Simulation summary

We ran GGA-PBEsol on the band of the antisymmetric Ge-H stretch of GeH3 bonded to Si (2 modes per cell) at the reacting site after the step GeH4(g) → GeH3* + H* (at the two atoms of one dimer (bare Si and bare Si)) on clean Si(001)-(2×1) surface (A_cell = 2.4 nm²) (remark: not checked against measurements; the product may have lower forms; rough, from few k-points) and found that its in-plane IR intensity per cell (x + y) is 220 km/mol.